DFT results

the strontium nickel iridium antimonide SrNiIrSb2 in P4/nmm was studied in r2SCAN meta-GGA, where its calculated band gap equals 0.0 eV.
TmAsS in Pnma was studied in r2SCAN meta-GGA, where its ρ equals 7.67 g/cm^3, its E_compound − E_competing phases equals -33 meV atom⁻¹ and its N(EF) equals 0.01 per eV per atom.
the silver nickel osmium oxide AgNiOsO4 in P2/m was studied in r²SCAN+U, where its magnetic moment equals 0.1 μ_B/atom.
Within r2SCAN meta-GGA, the potassium platinum arsenide KPt4As2 in Amm2 is found to have an E_form of -0.4 eV atom⁻¹.
Ba2TaMoO6 in P4/mmm was studied in r2SCAN meta-GGA, where its maximum magnetic moment on an individual atom equals 1.32 μB, its saturation magnetisation μ_0M_s equals 0.00 T and its lowest energy among non-FM spin configurations, referenced to FM equals -357.4 meV per magnetic atom.
YMn7O12 in Im-3 was studied in PBEsol+DMFT at 600 K, paramagnetic, where its largest DMFT instantaneous on-site magnetic moment (z component) equals 4.04 μB and its largest long-lived local moment of the paramagnet along a single axis from dynamical mean-field theory equals 4.0 μB.
the yttrium rhenium silicide YReSi in P-62m was studied in r2SCAN meta-GGA, where its atomic volume equals 18 Å3/atom.
KAsO2 (potassium arsenite) in Pbcm was studied in HSE06 hybrid DFT, where its calculated minimum direct energy gap equals 5.16 eV.
Within r2SCAN meta-GGA, Ta2O3Br4 in I4132 is found to have a magnetic moment of 0.0 μ_B/atom.
Cs3IO4 in I-43m was studied in r2SCAN meta-GGA, where its magnetic moment equals 0.0 μ_B/atom.
Within r²SCAN+rVV10, the thorium titanium fluoride ThTiF8 in Pm is found to have a bulk modulus K of 31 GPa.
Within HSE06 hybrid DFT, NaCaAs in F-43m is found to have a calculated minimum direct energy gap of 2.43 eV.